Computed values

With PET-OMat-S (machine-learned potential), we obtain for Ni3Pt5Fe2 (P4/mmm) a shear modulus (VRH average) of 84.34 GPa, a Young's modulus E in the Hill approximation of 214.7 GPa, a C11 of 302.8 GPa, a C12 of 59.09 GPa, a C13 of 117.3 GPa and a C33 of 225.6 GPa.

Calculations on Ag2MgGeS4 (I-4) with PET-OMat-S (machine-learned potential) yield a shear modulus (VRH average) of 16.62 GPa, a Young's modulus E in the Hill approximation of 45.27 GPa, a C11 of 69.60 GPa, a C12 of 48.02 GPa, a C13 of 47.14 GPa and a C33 of 67.42 GPa.

With MACE-MPA-0 (machine-learned potential), we obtain for Cu6Ni5 (C2/m) a shear modulus (VRH average) of 63.77 GPa, a Young's modulus E in the Hill approximation of 168.1 GPa, a Poisson's ratio νH in the Hill approximation of 0.318, a speed of sound (longitudinal, polycrystalline) of 5.186 km s⁻¹, a vt (polycrystal) of 2.679 km s⁻¹ and a Debye temperature from elastic constants of 396.0 K.

Calculations on Cd5S3Te2 (R3m) with Stillinger-Weber (force field) yield a shear modulus (VRH average) of 27.92 GPa, a Young's modulus E in the Hill approximation of 70.80 GPa, a C11 of 86.48 GPa, a C12 of 31.16 GPa, a C13 of 30.81 GPa and a C33 of 99.64 GPa.